{"compound": "Ti4Nb4Mo7Pb", "space_group": "Cmmm", "system": "middle pair", "method": "r²SCAN+SOC", "electronic density of states near the Fermi level (within about 0.4 eV) [states/eV per atom]": 0.922}
{"compound": "Ba3Au2Zn2P4", "space_group": "P-3m1", "system": "neutral Au vacancy, 33-atom cell", "method": "r²SCAN+SOC", "electronic density of states near the Fermi level (within about 0.4 eV) [states/eV per atom]": 0.095}